[LDA] AlSb (space group R-3m, rhombohedral), pressure: 2 GPa: electronic density of states near the Fermi level (within about 0.2 eV) = 0.522 states/eV per atom, mean Fermi velocity ⟨vF⟩ = 13.34 10⁵ m/s
[PBE] FeNiB2 (space group Pmn2_1, orthorhombic), shear strain of +2.25% between the [001] and [010] directions (remark: doubtful): electronic density of states near the Fermi level (within about 0.2 eV) = 0.384 states/eV per atom
[PBE0@PBE] In3Al5N8 (space group P3m1), +4.5% uniaxial strain along [0001], other dimensions held: calculated minimum direct band gap = 1.798 eV
[PBEsol] PbSnSeTe (space group P4/mmm), -1% biaxial strain in the (001) plane: strain perpendicular to the (001) plane = 0.101 %
[PBE] Mn3Co6Ga2Ge (space group P-3m1) (remark: doubtful): electronic density of states near the Fermi level (within about 0.4 eV) = 0.533 states/eV per atom, spin polarization P close to the Fermi level = 62.41 %
[PET-OMat-S+D3(BJ) (machine-learned potential)] WSSe, two-dimensional crystal, both in-plane lattice constants changed by +1%: total energy per atom referenced to zero strain = 2.947 meV per atom, mean normal membrane stress (tension positive) = 1.539 N/m
[rev-vdW-DF2] Pb2ZrTiO6 (space group P4mm, tetragonal), biaxially strained by -2% in the (100) plane (remark: doubtful): electron band mass = 0.43 m_e
[PBE] Pb3ZrHf2O9 (space group P4mm, tetragonal): hole effective mass (harmonic mean over directions) = 0.597 m_e
[PBEsol] In3AlB2N6 (space group Cm), at 10 GPa: volume = 10.4 Å³/atom
[PET-OMat-S+D3(BJ) (machine-learned potential)] ScB5N6 (space group P-62m) (remark: without LO-TO splitting): highest-frequency Γ mode without LO–TO splitting = 1576 1/cm
[PBE] AgZr2 (space group I4/mmm, tetragonal): enthalpy of formation = -0.12 eV per atom
[PBE] Nb4CoP (space group P4/mcc, tetragonal): net spin moment = 0.00 μB/atom